First-principles data

AgHgSe in C2/m; r2SCAN + spin-orbit coupling; SOC-induced valence-band spin splitting: 0.00 meV; valence-band spin-splitting constant: 0.00 eV Å; energy separation of the spin-split conduction bands: 0.00 meV; spin-splitting parameter α of the conduction band: 0.00 eV Å